formula & symmetry & system & method & remark & CBM depth below vacuum [eV] & expt. \\
\hline
B1 CsF(110) slab & - & 4.3 Å thick layer & DFT (PBEsol) & - & 0.8 & - \\
rock-salt LiCl & Fm-3m & (001) surface, 12.8 Å film & HSE06@PBE & - & 0.9 & - \\
InN(10$\bar{1}$0) slab & - & 12.4 Å thick layer & HSE06 hybrid DFT & - & 4.9 & InN (P63mc): electron affinity = 5.8 eV (approximate) \\
In$_4$P$_2$AsSb(010) slab & Cm & 8.6 Å thick layer & DFT (PBEsol) & - & 4.0 & - \\
NbAlO$_4$(100) slab & P2$_1$ & 14.6 Å thick layer & r2SCAN meta-GGA & - & 4.8 & - \\
In3NAs2 & I-4m2 & (100) surface, 4.1 Å film & DFT (PBE) & - & 4.3 & - \\
GaAlO$_3$(11$\bar{2}$0) slab & R3c & 4.9 Å thick layer & DFT-LDA & - & 5.0 & - \\
AlGaNP(11$\bar{2}$0) slab & R3m & 3.5 Å thick layer & DFT (PBEsol) & - & 3.5 & - \\
Ga$_5$InTe$_6$ & Cm & 2D sheet, 1L & HSE06@PBE & - & 3.3 & - \\
orthorhombic MgSiN$_2$(010) slab & Pna2$_1$ & 6.5 Å thick layer & rev-vdW-DF2 & - & 3.0 & - \\
AlScO$_3$(11$\bar{2}$0) slab & R3c & 5.1 Å thick layer & DFT (PBE) & - & 2.6 & - \\
rutile GeO$_2$(110) slab & - & 15.7 Å thick layer & HSE06@PBE & - & 6.0 & - \\
Bi$_2$Te$_3$ & R$\bar{3}$m & 2D sheet, 1L & HSE06@PBE & - & 4.1 & Bi2Te3 (R-3m): electron affinity = 5.2 eV \\
HfO2 & Pca21 & (100) surface, 10.5 Å film & r2SCAN meta-GGA & - & 2.8 & HfO2 (phase not stated): electron affinity = 2.5 eV \\
SnHfO$_4$(010) slab & P2$_1$/c & 4.8 Å thick layer & DFT (PBE) & - & 5.3 & - \\
RbO$_3$Br(11$\bar{2}$0) slab & R3m & 12.3 Å thick layer & PBE0@PBE & - & 1.6 & - \\
trigonal YOF(0001) slab & - & 12.5 Å thick layer & DFT (PBE) & - & 1.5 & - \\
hexagonal GaTe & P6$_3$/mmc & 2D sheet, 3-layer-thick film & r2SCAN+D3(BJ) & - & 4.0 & - \\
TiZrN$_2$Cl$_2$ & Pmm2 & 2D sheet, 2-layer-thick film & PBE+D3(BJ) & doubtful & 5.2 & - \\
orthorhombic tridymite (SiO$_2$) & C222$_1$ & (110) facet, 13.2 Å thick layer & r2SCAN+rVV10 & - & 4.7 & SiO2 (amorphous): electron affinity = 0.9 eV (300 K, approximate) \\
AlB$_2$P$_2$As(11$\bar{2}$0) slab & P3m1 & 6.7 Å thick layer & r2SCAN meta-GGA & - & 4.7 & - \\
BiIn$_2$Ag$_3$O$_6$(010) slab & C2/m & 10.2 Å thick layer & vdW-DF-cx & - & 3.5 & - \\
Sn4SSe7 & Pm & sheet, 1 layer & HSE06 hybrid DFT & doubtful & 5.1 & - \\
NbTaMgO$_6$(100) slab & P4$_2$nm & 4.8 Å thick layer & DFT (PBE) & - & 4.9 & - \\
ScN & - & thin (001)-oriented layer, roughly 11 angstroms thick & LAK & - & 3.2 & - \\
AuGaTe2 & P3m1 & (11-20) surface, 6.6 Å film & DFT-LDA & - & 4.9 & - \\
Pb$_3$S$_2$Se(11$\bar{2}$0) slab & P$\bar{3}$m1 & 8.4 Å thick layer & BLYP & - & 3.1 & - \\
PbCd4Se5 & Imm2 & (100) surface, 4.4 Å film & optB88-vdW & - & 3.7 & - \\
Pb$_2$SeTe(110) slab & Pmc2$_1$ & 12.7 Å thick layer & DFT (PBEsol) & - & 3.9 & - \\
Ga$_4$In$_2$SeS$_5$ & - & 2D sheet & r2SCAN+D3(BJ)-ATM & doubtful & 3.9 & - \\
HfTiO4 & P21/m & (010) surface, 7.7 Å film & HSE03 & - & 3.1 & - \\
Tl$_3$AsSe$_3$(11$\bar{2}$0) slab & R3m & 9.7 Å thick layer & DFT (PBEsol) & - & 3.6 & - \\